We ran r2SCAN+rVV10 on rutile TiO2 with 1 Ge for Ti in 8 formula units ((110) film at +2% biaxial strain, space group C2/m, the ideal rutile cell's axes a ≤ b) (remark: not checked against measurements; functionals disagree on whether it's polar; for one orientation of the dopants; the soft mode is very sensitive to the pseudopotentials; undoped rutile TiO2 comes out much too soft; includes local shifts around the defects) and found that its ionic polarization calculated from formal charges is 0.0 μC/cm2.
When perovskite SrTiO3 with 1 Ga and 1 Nb both substituting for Ti per 4 formula units (lowest-energy configuration found, zero stress, space group P4, pseudocubic axes with a ≤ b ≤ c) is calculated with PBEsol (remark: not checked against measurements; functionals disagree on whether it's polar; the cell is polar, so this may be a frozen ferroelectric's response; omits the quantum motion that keeps real SrTiO3 non-polar; includes local shifts around the defects), the ionic polarization calculated from formal charges is 4.8 μC/cm2.
We ran PBEsol on rutile TiO2 with 2 Al for Ti and 1 O vacancy in 8 formula units (lowest arrangement found, (110) film at +2% biaxial strain, space group Cm, the ideal rutile cell's axes a ≤ b) (remark: not checked against measurements; the cell is polar, so this may be a frozen ferroelectric's response; undoped rutile TiO2 comes out much too soft; includes local shifts around the defects) and found that its ionic polarization calculated from formal charges is 16.7 μC/cm2.
We ran r2SCAN+rVV10 on perovskite SrTiO3 with 2 Zr for Ti in 8 formula units (one quasi-random cell, stress-free, space group Cc, pseudocubic axes a ≤ b ≤ c) (remark: not checked against measurements; the cell is polar, so this may be a frozen ferroelectric's response; omits the quantum motion that keeps real SrTiO3 non-polar; includes local shifts around the defects) and found that its ionic polarization calculated from formal charges is 15.2 μC/cm2.
We ran r2SCAN+rVV10 on rutile TiO2 with 2 Ti replaced by In and 1 by W in a supercell of 8 formula units (stress-free orthorhombic cell (Imm2), most stable ordering examined, axes of the rutile prototype with a ≤ b) (remark: not checked against measurements; the cell is polar, so this may be a frozen ferroelectric's response; undoped rutile TiO2 comes out much too soft; includes local shifts around the defects) and found that its ionic polarization calculated from formal charges is 13.7 μC/cm2.
We ran PBEsol on Ruddlesden-Popper Sr5Ti4O13 ((001) film at +2% biaxial strain, space group Cmc21, the ideal Ruddlesden-Popper cell's axes a ≤ b) (remark: not checked against measurements; the cell is polar, so this may be a frozen ferroelectric's response) and found that its ionic polarization calculated from formal charges is 19.8 μC/cm2.
We ran LDA on rutile-phase TiO2 doped substitutionally with 1 Nd in place of Ti and interstitially with 1 H per 8 formula units (minimum-energy configuration among those examined, no residual stress, sp. gr. P1, rutile parent-cell axes (a ≤ b)) (remark: not checked against measurements; the rutile cell is partly reconstructed; the cell is polar, so this may be a frozen ferroelectric's response; undoped rutile TiO2 comes out much too soft; includes local shifts around the defects) and found that its ionic polarization calculated from formal charges is 21.9 μC/cm2.
We ran r2SCAN+rVV10 on CaTiO3 in the perovskite structure with 1 Al and 1 F substituting for Ti and O, respectively, per 8 f.u. (lowest-energy configuration found, zero stress, space group P1, pseudocubic axes with a ≤ b ≤ c) (remark: not checked against measurements; the cell is polar, so this may be a frozen ferroelectric's response; includes local shifts around the defects) and found that its ionic polarization calculated from formal charges is 5.4 μC/cm2.
When a rutile cell of 12 TiO2 formula units with 2 Ti replaced with Al and 1 O atom removed (single SQS, zero stress, space group P1, ideal rutile axes with a ≤ b) is calculated with PBEsol (remark: not checked against measurements; the cell is polar, so this may be a frozen ferroelectric's response; undoped rutile TiO2 comes out much too soft; includes local shifts around the defects), the ionic polarization calculated from formal charges is 3.4 μC/cm2.
We ran PBEsol on Ca-alloyed SrTiO3 perovskite with 4 Ca on the Sr sublattice per 8 formula units (one special quasirandom structure, (110) film biaxially strained by -2%, Pm phase, pseudocubic a ≤ b) (remark: not checked against measurements; the perovskite cell's tilts and polarity may come from its cation order; for one orientation of the dopants; the cell is polar, so this may be a frozen ferroelectric's response; omits the quantum motion that keeps real SrTiO3 non-polar; includes local shifts around the defects) and found that its ionic polarization calculated from formal charges is 26.0 μC/cm2.
We ran r2SCAN+rVV10 on Sn-doped rutile TiO2 (1 Sn replacing Ti in 8 formula units) (coherent (110) epitaxy on RuO2, film space group C2/m, axes as in ideal rutile, chosen so that a ≤ b) (remark: not checked against measurements; functionals disagree on whether it's polar; undoped rutile TiO2 comes out much too soft; includes local shifts around the defects) and found that its ionic polarization calculated from formal charges is 0.0 μC/cm2.
When rutile TiO2 with 2 B for Ti and 1 O vacancy in 16 formula units (lowest arrangement found, stress-free, space group P1, the ideal rutile cell's axes a ≤ b) is calculated with r2SCAN+rVV10 (remark: not checked against measurements; the cell is polar, so this may be a frozen ferroelectric's response; undoped rutile TiO2 comes out much too soft; includes local shifts around the defects), the ionic polarization calculated from formal charges is 26.9 μC/cm2.
When rutile-type TiO2 (coherent (111) epitaxy on RuO2, film space group C2/m, axes as in ideal rutile, chosen so that a ≤ b) is calculated with r2SCAN+rVV10 (remark: not checked against measurements; undoped rutile TiO2 comes out much too soft), the ionic polarization calculated from formal charges is 0.0 μC/cm2.
We ran r2SCAN+rVV10 on Ca-alloyed SrTiO3 perovskite with 7 Ca on the Sr sublattice per 8 formula units (single SQS, zero stress, space group Pm, pseudocubic axes a ≤ b ≤ c) (remark: not checked against measurements; functionals disagree on how polar it is; the cell is polar, so this may be a frozen ferroelectric's response; omits the quantum motion that keeps real SrTiO3 non-polar; includes local shifts around the defects) and found that its ionic polarization calculated from formal charges is 5.8 μC/cm2.
When anatase (TiO2)_8 containing 1 substitutional C at Ti positions (stress-free, space group P1, the ideal anatase cell's axes a ≤ b) is calculated with PBEsol (remark: not checked against measurements; the cell is polar, so this may be a frozen ferroelectric's response; includes local shifts around the defects), the ionic polarization calculated from formal charges is 31.7 μC/cm2.
When a rutile cell of 8 TiO2 formula units with 2 Ti replaced with Al and 1 O atom removed (lowest-energy configuration found, (110) film strained 50% of the way to the MoO2 lattice, space group Cm, ideal rutile axes with a ≤ b) is calculated with LDA (remark: not checked against measurements; the cell is polar, so this may be a frozen ferroelectric's response; undoped rutile TiO2 comes out much too soft; includes local shifts around the defects), the ionic polarization calculated from formal charges is 7.6 μC/cm2.
When perovskite SrTiO3 with 2 substitutional Y_Sr and 1 V_Sr in 4 formula units (lowest-energy configuration found, zero stress, space group Pm, pseudocubic axes with a ≤ b ≤ c) is calculated with r2SCAN+rVV10 (remark: not checked against measurements; the cell is polar, so this may be a frozen ferroelectric's response; omits the quantum motion that keeps real SrTiO3 non-polar; includes local shifts around the defects), the ionic polarization calculated from formal charges is 31.1 μC/cm2.
When Sn-doped rutile TiO2 (4 Sn replacing Ti in 8 formula units) (stress-free monoclinic Cm structure, one SQS configuration, indexed on the ideal rutile cell with a ≤ b) is calculated with LDA (remark: not checked against measurements; the cell is polar, so this may be a frozen ferroelectric's response; undoped rutile TiO2 comes out much too soft; includes local shifts around the defects), the ionic polarization calculated from formal charges is 5.0 μC/cm2.
When (La, Sb) co-doped anatase TiO2 (1 La_Ti + 1 Sb_Ti in 8 f.u.) (lowest-energy configuration found, zero stress, space group P1, axes of the ideal anatase cell with a ≤ b) is calculated with LDA (remark: not checked against measurements; the cell is polar, so this may be a frozen ferroelectric's response; includes local shifts around the defects), the ionic polarization calculated from formal charges is 11.5 μC/cm2.
When a rutile cell of 8 TiO2 formula units with 2 Ti replaced with Y and 1 O atom removed (lowest-energy site configuration examined, film of (001) orientation biaxially strained to -2%, C2 space group, axes as in ideal rutile with b ≥ a) is calculated with LDA (remark: not checked against measurements; the cell is polar, so this may be a frozen ferroelectric's response; its symmetry isn't settled; undoped rutile TiO2 comes out much too soft; includes local shifts around the defects), the ionic polarization calculated from formal charges is 10.9 μC/cm2.
We ran r2SCAN+rVV10 on a (111) superlattice of perovskite SrTiO3 and CaZrO3 (2 and 2 cation planes in turn, stress-free, space group R3, pseudocubic axes a ≤ b ≤ c) (remark: not checked against measurements; the cell is polar, so this may be a frozen ferroelectric's response; omits the quantum motion that keeps real SrTiO3 non-polar) and found that its ionic polarization calculated from formal charges is 30.2 μC/cm2.
We ran PBEsol on a rutile cell of 16 TiO2 formula units with 2 Ti replaced with Al and 1 O atom removed (most stable ordering identified (Cm), optimized at zero stress, undistorted rutile axes labeled so that a ≤ b) (remark: not checked against measurements; functionals disagree on whether it's polar; the cell is polar, so this may be a frozen ferroelectric's response; undoped rutile TiO2 comes out much too soft; includes local shifts around the defects) and found that its ionic polarization calculated from formal charges is 10.4 μC/cm2.
When a (100) superlattice of rutile TiO2 and SnO2 (1 and 1 cation planes in turn, stress-free, space group Cmm2, the ideal rutile cell's axes) is calculated with r2SCAN+rVV10 (remark: not checked against measurements; the cell is polar, so this may be a frozen ferroelectric's response; undoped rutile TiO2 comes out much too soft), the ionic polarization calculated from formal charges is 11.0 μC/cm2.
We ran r2SCAN+rVV10 on perovskite SrTiO3 with 1 Ga and 1 Ta both substituting for Ti per 8 formula units (lowest arrangement found, stress-free, space group R3, pseudocubic axes a ≤ b ≤ c) (remark: not checked against measurements; functionals disagree on whether it's polar; the cell is polar, so this may be a frozen ferroelectric's response; omits the quantum motion that keeps real SrTiO3 non-polar; includes local shifts around the defects) and found that its ionic polarization calculated from formal charges is 5.9 μC/cm2.
We ran PBEsol on Ba-alloyed SrTiO3 perovskite with 2 Ba on the Sr sublattice per 8 formula units (single SQS, zero stress, space group Cm, pseudocubic a ≤ b ≤ c) (remark: not checked against measurements; the cell is polar, so this may be a frozen ferroelectric's response; omits the quantum motion that keeps real SrTiO3 non-polar; includes local shifts around the defects) and found that its ionic polarization calculated from formal charges is 16.2 μC/cm2.
We ran LDA on Ba-alloyed SrTiO3 perovskite with 3 Ba on the Sr sublattice per 4 formula units (lowest arrangement found, (111) film at +2% biaxial strain, space group Pm, pseudocubic axes a ≤ b ≤ c) (remark: not checked against measurements; for one orientation of the dopants; the cell is polar, so this may be a frozen ferroelectric's response; omits the quantum motion that keeps real SrTiO3 non-polar; includes local shifts around the defects) and found that its ionic polarization calculated from formal charges is 23.9 μC/cm2.
When Ce-alloyed SrTiO3 perovskite with 1 Ce on the Ti sublattice per 8 formula units (stress-free, space group R3, pseudocubic axes a ≤ b ≤ c) is calculated with LDA (remark: not checked against measurements; the cell is polar, so this may be a frozen ferroelectric's response; omits the quantum motion that keeps real SrTiO3 non-polar; includes local shifts around the defects), the ionic polarization calculated from formal charges is 23.2 μC/cm2.
We ran PBEsol on a rutile cell of 8 TiO2 formula units with 2 Ti replaced with Ga and 1 O atom removed ((101) epilayer commensurately strained on SnO2, most stable atomic arrangement identified, sp. gr. P1, crystallographic axes of ideal rutile) (remark: not checked against measurements; for one orientation of the dopants; the cell is polar, so this may be a frozen ferroelectric's response; undoped rutile TiO2 comes out much too soft; includes local shifts around the defects) and found that its ionic polarization calculated from formal charges is 24.9 μC/cm2.
When perovskite CaTiO3 with 6 Hf for Ti in 8 formula units (one quasi-random cell, stress-free, space group P1, pseudocubic axes a ≤ b ≤ c) is calculated with PBEsol (remark: not checked against measurements; the cell is polar, so this may be a frozen ferroelectric's response; includes local shifts around the defects), the ionic polarization calculated from formal charges is 5.6 μC/cm2.
When anatase-type TiO2 containing 1 oxygen vacancy and 1 Ti-site Pb for every 8 formula units (most stable configuration found, fully relaxed cell, Cm symmetry, parent anatase axes a ≤ b) is calculated with r2SCAN+rVV10 (remark: not checked against measurements; the anatase cell is partly reconstructed; an anion lies between two sites, so this means little; the cell is polar, so this may be a frozen ferroelectric's response; includes local shifts around the defects), the ionic polarization calculated from formal charges is 37.6 μC/cm2.
When TiO2:W,N (rutile, 1 W_Ti + 2 N_O in 8 f.u.) (most stable ordering identified (Cm), optimized at zero stress, undistorted rutile axes labeled so that a ≤ b) is calculated with r2SCAN+rVV10 (remark: not checked against measurements; the cell is polar, so this may be a frozen ferroelectric's response; undoped rutile TiO2 comes out much too soft; includes local shifts around the defects), the ionic polarization calculated from formal charges is 19.3 μC/cm2.
When perovskite SrTiO3 with 1 Zn and 2 Nb both substituting for Ti per 8 formula units (lowest-energy configuration found, zero stress, space group P1, pseudocubic axes with a ≤ b ≤ c) is calculated with PBEsol (remark: not checked against measurements; functionals give different space groups; the cell is polar, so this may be a frozen ferroelectric's response; omits the quantum motion that keeps real SrTiO3 non-polar; includes local shifts around the defects), the ionic polarization calculated from formal charges is 8.4 μC/cm2.